(211)-oriented argyrodite Li6O(PO4)Br surface, Br (out of O2PBr) termination above Li, O and 2 Li, from the bulk band edges; hybrid DFT (HSE06); electron affinity: 0.81 eV
wurtzite GaN, sulfur-manganese pair (S_N–Mn_Ga); hybrid DFT (HSE06) (remark: shallow levels aren't counted); highest stable charge: 2 e; lowest stable charge: 0 e
(0001)-oriented Rh3In2S2 shandite surface, a half-occupied layer of In termination above S; DFT (r2SCAN); outer atoms move out from slab middle (In): -0.04 Å
(21-34)-oriented Sc3AlO6 surface [R-3], ScO termination above ScO2, from the bulk band edges; hybrid DFT (HSE06); electron affinity: 0.72 eV
Sr(NO3)2 [Pa-3], strontium-site lithium (Li_Sr), host decomposition products as atomic reservoirs; r2SCAN with HSE06 band edges (remark: further charges may be stable); formation energy with Fermi level at valence band top (charge 0): 2.96 eV; formation energy with Fermi level at valence band top (charge -1): 5.39 eV
MgCuP [Pnma], copper interstitial (Cu_i), in the growth limit that most favours this defect; r2SCAN with HSE06 band edges; formation energy with Fermi level at valence band top (charge +1): 1.82 eV; formation energy with Fermi level at valence band top (charge 0): 2.30 eV
KInTe2 [I4/mcm], (211) surface, ending in KIn over Te, from the bulk band edges; hybrid DFT (HSE06); electron affinity: 3.31 eV
Cu7Ag [Fm-3m], (110) surface, ending in half a plane of Cu over Cu3Ag; DFT (r2SCAN); surface energy: 1.58 J/m²
Ti7VN8 [Fm-3m], (111) surface, ending in half a plane of Ti over 4 N; DFT (r2SCAN); work function: 3.78 eV
CaCuAs [P6_3/mmc], hydrogen in an interstitial position (H_i); r2SCAN with HSE06 band edges; transition level above valence band (0/-1): 0.01 eV; transition level below conduction band (0/-1): 0.51 eV
(011)-oriented ZnScInS4 surface [Imma], a half-occupied layer of In termination above Zn, from the bulk band edges; DFT (r2SCAN); electron affinity: 3.87 eV
Si2N2O [Cmc2_1], silicon–oxygen divacancy (Vac_Si–Vac_O); hybrid DFT (HSE06) (remark: v_Si can rearrange into a lower defect); binding energy (positive if they attract) (v_O(0) + v_Si(0) → v_O–v_Si(0)): 3.09 eV; binding energy (positive if they attract) (v_O(0) + v_Si(-1) → v_O–v_Si(-1)): 3.65 eV
(010)-oriented BaIn2(P2O7)2 surface [C2/c], a half-occupied layer of O termination above a half-occupied layer of Ba, 2 P, a half-occupied layer of O and 2 O, from the bulk band edges; hybrid DFT (HSE06); ionization energy: 7.82 eV
Rb2NaHoF6 [I4/m], rubidium vacancy defect (Vac_Rb); r2SCAN with HSE06 band edges (remark: further charges may be stable); unpaired electrons (charge 0): 1; unpaired electrons (charge -1): 0.00
Y2MoO3(SeO3)3 [P-1], molybdenum interstitial (Mo_i); hybrid DFT (HSE06); transition level above valence band (+2/+1): 2.36 eV; transition level below conduction band (+2/+1): 1.83 eV; transition level above valence band (+1/-1): 3.34 eV; transition level below conduction band (+1/-1): 0.84 eV
AgHg2AlTe4 [I-42m], Al on Hg's site; r2SCAN+rVV10 with HSE06 band edges; transition level above valence band (+1/0): 0.96 eV; transition level below conduction band (+1/0): 0.00 eV
Mn5(TeO3)4Cl2 [P2_1/c]; r2SCAN+U+rVV10; nearest neighbours (Te–O): 1.86 Å; nearest neighbours (Mn–O): 2.07 Å; nearest neighbours (Mn–Cl): 2.48 Å
t-Se, substitutional bromine atom (Br_Se); r2SCAN+rVV10 with HSE06 band edges; unpaired electrons (charge +1): 0.00; unpaired electrons (charge 0): 1; unpaired electrons (charge -1): 0.00
BiSnSbO6 [P-31c], self-trapped hole; DFT (r2SCAN) (remark: no self-trapped carrier was found); trapping energy: 0.00 eV
(10-10)-oriented DyPdIn surface [P-62m], In termination above Pd; DFT (r2SCAN); work function: 4.23 eV
Ba3CoRu2O9 [Cmcm], (010) surface, ending in half a plane of Ba2Co2 over O; r2SCAN+U; computed gap at face: 0.81 eV
BiGaTe [Cm]; r2SCAN+rVV10; layer spacing in the crystal: 6.83 Å; shortest contact between layers: 3.66 Å
(111)-oriented C7H9BrCuN surface [C2/c], H (out of CH2) termination above a half-occupied layer of H, HBr (out of H2Br), a half-occupied layer of C2H2, H (out of H2Br), a half-occupied layer of H, CH, 2 H, CH (out of CH2), C, 2 C, CuC, 3 H, C, N and CuCH2Br, from the bulk band edges; r2SCAN+rVV10; ionization energy: 4.05 eV
tetragonal LaOF, fluorine-site sulfur (S_F); r2SCAN with HSE06 band edges; unpaired electrons (charge +3): 2; unpaired electrons (charge +2): 1; unpaired electrons (charge +1): 0.00; unpaired electrons (charge -1): 0.00